First-principles data

- Sr₂OPo (100) in P4/nmm, d_slab = 9.6 Å: r²SCAN+D3(BJ) computed E_gap 1.73 eV
- ScRhCoIn (110) in F-43m, d_slab = 11.0 Å: DFT (PBEsol) computed E_gap 0.00 eV
- Cu3AsTe4 in Pmn21, (110) surface, 10.9 Å film: HSE06 hybrid DFT computed E_gap 0.00 eV
- Co₄Fe₄Pd₃PtNi₄ in C2/m: DFT (PBEsol) computed E_gap 0.00 eV